Simulation summary

As3 B2 In2 P1 in Pmm2, #25 by PBEsol (remark: doubtful) => average DOS within approximately ±0.2 eV of the Fermi level 0.059 states/eV per atom
intermetallic LuYOsZn in F-43m, #216 by PBEsol+SOC => average DOS within approximately ±0.2 eV of the Fermi level 0.531 states/eV per atom, mean magnitude of the group velocity on the Fermi surface 5.033 10⁵ m/s
Ba2CaReS6 in I4/m by PBEsol => average DOS within approximately ±0.2 eV of the Fermi level 0.492 states/eV per atom
intermetallic TiCo in P-6m2, #187 by PBE => average DOS within approximately ±0.2 eV of the Fermi level 1.394 states/eV per atom, mean magnitude of the group velocity on the Fermi surface 2.176 10⁵ m/s
orthorhombic nickel germanide in Pnma, #62, (100) in-plane biaxial strain of -1.6% by PBEsol => average DOS within approximately ±0.2 eV of the Fermi level 0.294 states/eV per atom, average in-plane stress (σ<sub>xx</sub> + σ<sub>yy</sub>)/2 (tensile > 0) -3.119 GPa
Zr in Fm-3m by LDA => average DOS within approximately ±0.2 eV of the Fermi level 1.526 states/eV per atom, mean magnitude of the group velocity on the Fermi surface 4.824 10⁵ m/s, polarization-averaged intraband plasma energy 6.613 eV, orientationally averaged ρλ figure of merit 5.821 10⁻¹⁶ Ω m²
As1 Te1 in Fm-3m, #225, (001) in-plane biaxial strain of -1% by revTPSS => average DOS within approximately ±0.2 eV of the Fermi level 0.514 states/eV per atom, mean magnitude of the group velocity on the Fermi surface 15.17 10⁵ m/s, energy relative to the unstrained structure 2.513 meV/atom, average in-plane stress (σ<sub>xx</sub> + σ<sub>yy</sub>)/2 (tensile > 0) -1.572 GPa
Sr2RuNbO6 in P4/mmm by PBE => average DOS within approximately ±0.2 eV of the Fermi level 0.245 states/eV per atom, largest single-site spin moment (m<sub>max</sub>) 0.882 μB
ordered In<sub>0.5</sub>Ga<sub>0.5</sub>Se in P4/mmm, #123, (001) plane strained biaxially by +4.5%, remaining dimensions unchanged by PBE => average DOS within approximately ±0.2 eV of the Fermi level 0.443 states/eV per atom
hafnium vanadium oxide HfVO<sub>4</sub> in I-4m2, #119 by r2SCAN => average DOS within approximately ±0.2 eV of the Fermi level 0.560 states/eV per atom, spin polarization around the Fermi energy 100 %, largest single-site spin moment (m<sub>max</sub>) 1.078 μB
RuNiAl2 in P4/mmm, +1% biaxial strain in the (110) plane by PBEsol => average DOS within approximately ±0.2 eV of the Fermi level 0.355 states/eV per atom, mean magnitude of the group velocity on the Fermi surface 5.267 10⁵ m/s, energy relative to the unstrained structure 2.869 meV/atom, average in-plane stress (σ<sub>xx</sub> + σ<sub>yy</sub>)/2 (tensile > 0) 3.863 GPa
barium tungsten germanide BaWGe in P4/nmm, #129 by PBE => average DOS within approximately ±0.2 eV of the Fermi level 0.436 states/eV per atom
VWS2Se2 in P-6m2, on the lattice of TaWS2Se2 by r2SCAN => average DOS within approximately ±0.2 eV of the Fermi level 0.198 states/eV per atom, spin polarization around the Fermi energy 18.49 %, largest single-site spin moment (m<sub>max</sub>) 1.148 μB
As3 Ga1 Sb2 in Imm2, #44, in the In<sub>2</sub>GaAs<sub>3</sub> lattice by vdW-DF2 => average DOS within approximately ±0.2 eV of the Fermi level 0.498 states/eV per atom
alpha-titanium monoxide in C2/m, #12 by PBE => average DOS within approximately ±0.2 eV of the Fermi level 0.367 states/eV per atom
alpha-titanium by WC => average DOS within approximately ±0.2 eV of the Fermi level 1.071 states/eV per atom